Calculations on ordered Si<sub>0.25</sub>Ge<sub>0.75</sub> (Cm) with Tersoff (force field) yield a ΔH<sub>mix</sub> from the C2/m end members Si and Ge of -5.4 meV/atom.